Calculations on neutral antisite Ta on the Ge sublattice (next to 1 Ge, 3 Hf and 5 Ta) in Ge4 Hf2 Ta3 in P21/c (36-atom simulation cell, with respect to the elemental phases) with PBEsol yield a formation enthalpy of 3.40 eV.